With r²SCAN+rVV10, we obtain for an isolated Pd adatom on Ir(111) a nearest-neighbor Ir distance at the saddle point of the minimum-barrier hop of 2.52 Å, a perpendicular height at the transition state for the most favourable hop, referenced to the clean surface's highest atom of 2.10 Å, a Bader charge at the saddle point of the lowest-barrier hop of 0.07 e and an abs(μ_spin) on the adatom (Hirshfeld, easiest-hop saddle) of 0.00 μ_B.